According to BLYP, MnFeNi6 [P4/mmm] has an electronic density of states near the Fermi level (within about 0.4 eV) of 0.842 states/eV per atom, a spin polarization near the Fermi level of -22.74 % and a largest on-site spin moment of 3.074 μB.
According to GGA-PBEsol, Cd4STe3 [Pmm2] has a bulk modulus K of 45 GPa.
At the GGA-PBE level, Ta2Ga [P6_3/mmc] shows an electronic density of states near the Fermi level (within about 0.2 eV) of 0.714 states/eV per atom.
At the GGA-PBE level, Ga3AlP4 [Amm2] ((001) biaxial strain, ε = +2%) shows a maximum first-shell Al–neighbour separation r_max of 2.398 Å and a lattice strain perpendicular to the (001) planes of -1.760 %.
According to GGA-PBEsol, FeCoMnNi [Pmmm] has an electronic density of states near the Fermi level (within about 0.2 eV) of 1.402 states/eV per atom, a spin polarization near the Fermi level of 37.16 % and a largest on-site spin moment of 1.635 μB.
According to PBE+D3(BJ), Zn2AsBr [P2] ((001) biaxial strain, ε = -0.8%) has a calculated VBM–CBM gap of 0.34 eV.
According to PET-OMat-S (machine-learned potential), Zr3Si3N8 [R3] has an average volume per atom of 12.0 Å3/atom.
According to PBE+D3(BJ), CuAu-ordered Ga2AsSb ((001) biaxial strain, ε = +1%) has a lowest ω_opt(Γ) (< 0 if imaginary) of 56.10 cm⁻¹.
At the r²SCAN level, CaSrNF [R3m] ((0001) biaxial strain, ε = -0.5%) shows a strain energy Es of 0.520 meV per atom and an avg. in-plane stress (+ = tension) of -0.800 GPa.
According to GGA-PBEsol, a two-dimensional crystal of WTe2 has an E_vac − E_CBM of 3.54 eV.
At the r²SCAN level, Al2PAs [Cm] shows an E_form of -0.68 eV/atom.
According to PET-OMAD-S (machine-learned potential), In6P5As [Pm] (remark: without LO-TO splitting) has a highest-frequency Γ mode without LO–TO splitting of 329 cm⁻¹.
As measured, unstrained FeGe2 (I4/mcm) has an ordered moment of 1 μB (for Fe, 4.2 K, approximate). At the RPBE level, FeGe2 [Fmmm] ((110) biaxial strain, ε = -1%) (remark: doubtful: the run may have ended in a false, metastable or unconverged electronic or spin state) shows an electronic density of states near the Fermi level (within about 0.4 eV) of 0.409 states/eV per atom and a largest on-site spin moment of 1.347 μB.
According to rVV10, Mn2SbPSe6 [R3] ((0001) biaxial strain, ε = -2.4%) has a lattice parameter a of 6.402 Å, a c of 20.29 Å, a theoretical density of 5.093 g/cm^3, an average nearest-neighbor distance ⟨dNN⟩ of 2.473 Å, a min. Se–1NN distance of 2.331 Å and a maximum first-shell Se–neighbour separation r_max of 2.721 Å.
At the MS2 level, fcc Zr shows an electronic density of states near the Fermi level (within about 0.2 eV) of 1.438 states/eV per atom, an average electron speed at the Fermi level of 4.892 10⁵ m/s and an energy with respect to the hexagonal close-packed structure of 47.74 meV per atom.
According to GGA-PBEsol, HfTi2VO8 [Pmmm] (uniaxial [001] strain of +2%) has a largest on-site spin moment of 0.791 μB.
According to PBE0, Ge5Si3 [P3m1] has a calculated Eg^dir of 1.518 eV.
At the GGA-PBEsol level, TaSiC2 [R3m] (remark: without LO-TO splitting) shows a highest-frequency Γ mode without LO–TO splitting of 720 cm⁻¹.
According to PBE+SOC, CuAl [Pm-3m] (remark: without LO-TO splitting) has a highest-frequency Γ mode without LO–TO splitting of 239 cm⁻¹.
According to r²SCAN, Ge2Bi2S5 [Cm] has an average distance from the S site to its first coordination shell of 2.832 Å.
At the PET-OMAD-S (machine-learned potential) level, Mg2CdZn2O5 [R3m] ((10-10) biaxial strain, ε = +0.75%) shows a strain energy Es of 0.788 meV per atom and an avg. in-plane stress (+ = tension) of 1.340 GPa.
According to r²SCAN, a two-dimensional crystal of WSe2 has an electron effective mass m* of 0.32 mₑ.
At the GGA-PBE level, ScNiBi [F-43m] (lattice fixed to that of ScNiSb) shows a calculated Eg^dir of 1.213 eV.
At the rev-vdW-DF2 level, ZnGeO2 [P4mm] (remark: doubtful) shows a harmonic average of the effective mass of holes over crystal directions of 0.893 mₑ.
According to PET-MAD-S 1.6 (machine-learned potential), VZn2Al [P4/mmm] ((100) biaxial strain, ε = -3%) has a strain energy Es of 17.77 meV per atom and an avg. in-plane stress (+ = tension) of -7.556 GPa.
According to MACE-MPA-0 (machine-learned potential), YScTa2O8 [P2] (uniaxial [010] strain of +2%) has a strain energy Es of 1.879 meV per atom and a σ (uniaxial, tension positive) of 2.424 GPa.
At the PET-MAD-S 1.6 (machine-learned potential) level, YPd2Si2 [I4/mmm] shows an arithmetic mean of the Voigt and Reuss shear moduli of 56.84 GPa, a VRH-averaged elastic modulus E of 148.7 GPa, a second-order elastic constant C11 of 194.0 GPa, a second-order elastic constant C12 of 71.17 GPa, a second-order elastic constant C13 of 109.0 GPa and a second-order elastic constant C33 of 203.9 GPa.
Experiment gives BP (F-43m) a band gap of 2.0 eV (298 K). At the HSE level, zinc-blende BP [F-43m] shows a calculated VBM–CBM gap of 1.98 eV.
At the PBE+D3(BJ) level, Cs2AuInBr6 [P4/mmm] shows a calculated VBM–CBM gap of 0.00 eV.
At the PBE+D3(BJ) level, AlBNP [P-6m2] (+2% biaxial (0001) strain at constant perpendicular cell length) shows an average nearest-neighbor distance ⟨dNN⟩ of 1.859 Å, a min. N–1NN distance of 1.859 Å and a maximum first-shell N–neighbour separation r_max of 1.859 Å.
At the r²SCAN level, ScGaO3 [R32] (-2.4% biaxial strain in the (0001) plane) shows a strain energy Es of 16.15 meV per atom and an avg. in-plane stress (+ = tension) of -10.31 GPa.
According to GGA-PBE, InGaAlSb3 [P3m1] (remark: without LO-TO splitting) has a highest-frequency Γ mode without LO–TO splitting of 305 cm⁻¹.